## Bi₃SbSe₆, neutral vacant selenium site (VSe) (site 3 of 6) in a sheet, 20-atom cell
DFT-PBEsol results
IP: 4.96 eV